Computed values

With SCAN+rVV10, we obtain for CdZn2S3 [P3m1] (at 1.5 GPa) a theoretical smallest direct gap of 1.972 eV.